First-principles data

| Crystal | Symmetry | System | Theory | Result |
|---|---|---|---|---|
| Fe6Co5Ni | P-3m1 | (10-10) surface, 3.4 Å film | SevenNet-l3i5 (machine-learned potential) | E_surf 2.22 J m⁻² |
| Ga6Al4P8SbAs | Pm | - | PET-OMat-S (machine-learned potential) | volume per atom 21.9 Å^3/atom |